Crystal & Symmetry & System & Theory & Remark & Result \\
\hline
cubic SrTiO₃ & - & - & SevenNet-l3i5 (machine-learned potential) & - & lowest Γ-point phonon frequency excluding acoustic modes (imaginary reported as negative) -119.6 cm⁻¹ \\
TaSnS4 & Cmmm & - & MACE-MPA-0 (machine-learned potential) & - & ΔHf -0.6 eV atom⁻¹ \\
ordered SbP₀.₅As₁.₅Ga & R3m & - & LDA & - & volume per atom 26 Å³ per atom \\
ordered GeS₀.₅Te₀.₅ & Pm & (100) plane strained biaxially by -0.8% & PBE & - & mean in-plane stress (negative in compression) -0.535 GPa \\
Nb₂O₅ & Cmmm & [001] axis strained uniaxially by -1% & PBEsol & - & strain energy 2.682 meV atom⁻¹; axial stress under uniaxial loading (tensile positive) -6.160 GPa \\
YSi₂VO₈ & I4̄m2 & - & SevenNet-l3i5 (machine-learned potential) & - & volume per atom 11 Å³ per atom \\
V2WMoS8 & P-6m2 & - & HSE06 & - & maximum local spin moment 1.140 Bohr magnetons \\
CdMn₃Te₄ & P3̄m1 & [112̄0] axis strained uniaxially by +3% & PBE & not the ground state & lattice parameter a 4.241 Å; cell parameter along the c axis 12.56 Å; theoretical density 6.559 g/cc; average distance from each atom to its closest neighbor 2.869 Å; shortest center-to-vertex distance in the Mn coordination polyhedron 2.829 Å; longest center-to-vertex distance in the Mn coordination polyhedron 2.936 Å \\
FeCoPd & P3m1 & [0001] axis strained uniaxially by +2% & MACE-MPA-0 (machine-learned potential) & - & volume per atom 13 Å³ per atom \\
ordered MoS₀.₅SeTe₀.₅ & P3m1 & - & GW (G0W0 from PBE) & doubtful & calculated bandgap energy 0.8 eV \\
ordered WSe₁.₇₅S₀.₂₅ & Cm & - & PBE+D3(BJ) & doubtful & average electron effective mass 0.45 m₀ \\
YMn₄Ni₃O₁₂ & Im3̄ & - & r2SCAN & - & maximum local spin moment 3.110 Bohr magnetons \\
Cd2SeTe & P-4m2 & - & PBE & - & elastic constant C33 49.94 GPa; elastic constant C44 18.51 GPa; νH 0.342; longitudinal wave velocity of the polycrystalline aggregate 3.269 km s⁻¹; speed of sound (shear waves, polycrystal) 1.601 km s⁻¹; Debye temperature from elastic constants 166.3 K \\
MoWS4 & P-6m2 & - & PET-OMat-S (machine-learned potential) & doubtful: it includes the strain energy of another functional's geometry & ΔHf -0.8 eV atom⁻¹ \\
SnReSe₄ & P3̄m1 & - & PBE & doubtful: it includes the strain energy of another functional's geometry & ΔHf 0.0 eV atom⁻¹ \\
Ga₂InN₃ & Immm & - & SevenNet-0+D3(BJ) (machine-learned potential) & without LO-TO splitting & highest Γ-point phonon frequency 531 cm⁻¹ \\